K₂SrCd₂O₄ (potassium strontium cadmium oxide) (C2/m, monoclinic), (0 1 0) surface plane, 7.4 Å thick / r²SCAN+D3(BJ)-ATM / surface energy: 0.78 J/m²
K2W2O7 (P21/c), (010) surface, 20.6 Å film / HSE / surface energy: 0.18 J/m²
Au₃Ag₄Sn₂ intermetallic (C2/m, monoclinic) / DFT-LDA (remark: doubtful: it includes the strain energy of another functional's geometry) / energy of formation: -0.04 eV per atom
Hf₃Si₂ (hafnium silicide) (P4/mbm, tetragonal), Li atom occupying a Si lattice site (Li_{Si}), site fraction 1/12 / vdW-DF2 / density of states within about 0.4 eV of the Fermi level: 0.757 states/eV per atom
Zr2Ir3In2 (R-3m), neutral Zr vacancy, 28-atom cell / r²SCAN / mean outward shift of the defect site's first shell of neighbours: -0.047 Å / largest shift of a host atom: 0.275 Å
SmPtSi (I41md) / PBEsol+SOC / density of states within about 0.2 eV of the Fermi level: 3.256 states/eV per atom / largest spin moment on one atom: 5.304 μB / largest orbital moment on one atom, in size: 2.104 μB
Mn₂Zn₅ intermetallic (C2/c, monoclinic), (0 0 1) surface plane, 10.2 Å thick / HSE (remark: not the ground state) / net moment: 1.21 μB per atom
Ti2WC2 (R3m) / GGA-PBEsol / density of states within about 0.4 eV of the Fermi level: 0.364 states/eV per atom / shear modulus (Hill average): 142.8 GPa / Young's modulus (Hill average): 360.5 GPa / elastic constant C11: 453.0 GPa / elastic constant C12: 151.2 GPa / elastic constant C13: 148.0 GPa
TiVInC (titanium vanadium indium carbide) (P6₃mc, hexagonal), (112̄0) surface plane, 6.1 Å thick / r²SCAN / density of states within about 0.2 eV of the Fermi level: 0.595 states/eV per atom
La₄PdAg₃ intermetallic (P4/mmm, tetragonal), Cd atom occupying a Pd lattice site (Cd_{Pd}), site fraction 1/4 / HSE / density of states within about 0.4 eV of the Fermi level: 0.707 states/eV per atom
Zr₂V₃Mn intermetallic (R3̄m, rhombohedral) / r²SCAN / lattice constant a: 5.301 Å / lattice constant c: 11.72 Å
La₄PbGeI₄ (C2/m, monoclinic) / vdW-DF-C09 / energy of mixing from La2PbI2 and La2GeI2 in the R-3m structure: 7.016 meV/atom
ZrPdGe (Pnma) / r²SCAN+D3(BJ)+SOC / energy of formation: -0.98 eV per atom
SrScCuTe₃ (strontium scandium copper telluride) (Cmcm, orthorhombic), (1 1 0) surface plane, 12.1 Å thick / HSE / calculated band gap: 1.44 eV
TaNbNi intermetallic (Fmmm, orthorhombic), (1 1 0) surface plane, 6.3 Å thick / HSE / density of states within about 0.2 eV of the Fermi level: 0.811 states/eV per atom
double perovskite La₂CoPtO₆, (0 1 0) surface plane, 5.8 Å thick / GGA-PBEsol / surface energy: 0.89 J/m²
MgPt₂In intermetallic (I4/mmm, tetragonal) / optB88-vdW / density of states within about 0.4 eV of the Fermi level: 0.309 states/eV per atom
β-Ba₂TiO₄, Ga atom occupying a Ti lattice site (Ga_{Ti}), site fraction 1/4 / TM (remark: doubtful: it includes the strain energy of another functional's geometry) / substitution energy: 5.68 eV
Zr₃Ni₄Ge₂Si₂ (Immm, orthorhombic) / r²SCAN+rVV10 / density of states within about 0.4 eV of the Fermi level: 0.373 states/eV per atom
Zr₂ZnAl intermetallic, (100)-cut slab, thickness ≈ 11 Å, indexed as {110} in the underlying tetragonal cell / HSE / density of states within about 0.2 eV of the Fermi level: 0.738 states/eV per atom
ordered Cd₀.₂Zn₀.₈Se₀.₄Te₀.₆ (Cm, monoclinic), (0 1 0) surface plane, 4.2 Å thick / PET-OMAD-S (machine-learned potential) / surface energy: 0.27 J/m²
Cu3Au-type Pt₃In, Ta atom occupying an In lattice site (Ta_{In}), site fraction 1/8 / WC / density of states within about 0.4 eV of the Fermi level: 0.621 states/eV per atom
NbCoPb intermetallic (F4̄3m, cubic) / GGA-PBEsol / volume: 17.8 Å³ per atom
CsNbP₂O₈ (C2/m, monoclinic), Br atom occupying an O lattice site (Br_{O}) (site 3 of 3), site fraction 1/24 / GGA-PBEsol / net spin moment of the cell: 1 μB / largest spin moment on one atom: 0.314 μB
Ir3InAl2 (P4/mmm) / r²SCAN-L / density of states within about 0.4 eV of the Fermi level: 0.254 states/eV per atom
ordered AgAlS₀.₅Te₁.₅ (C2, monoclinic) / GGA-PBEsol / bulk modulus: 54 GPa
Sc₂NiAs (scandium nickel arsenide), (010)-cut slab, ≈9-Å-thick layer, indices in the ordered crystal's lattice basis / PBEsol+DMFT / calculated band gap: 0.00 eV
Mg₂GaGe (magnesium gallium germanide) (P2₁/m, monoclinic), neutral Ga self-interstitial (Gaᵢ), 32-atom supercell, referenced to the pure elements / DFT-LDA (remark: doubtful: it includes the strain energy of another functional's geometry) / defect formation energy: 1.16 eV
Ti₃PtSe₆ (titanium platinum selenide) (R3̄, rhombohedral), neutral vacant Se site (Va_{Se}), 30-atom supercell, referenced to the pure elements / rev-vdW-DF2 (remark: doubtful: it includes the strain energy of another functional's geometry) / defect formation energy: 2.65 eV
ordered In₀.₅Al₀.₅S (I4/mcm, tetragonal), (1 0 0) surface plane, 11.7 Å thick / GGA-PBEsol / surface energy: 0.18 J/m²
AgZnGa intermetallic (P3m1, trigonal), (112̄0) surface plane, 7.3 Å thick / GGA-PBEsol / density of states within about 0.2 eV of the Fermi level: 0.395 states/eV per atom
Ag2La4HgSn (Pmmm), Pb substituting for Sn, 1 in 4 / r²SCAN+rVV10+SOC / density of states within about 0.4 eV of the Fermi level: 0.902 states/eV per atom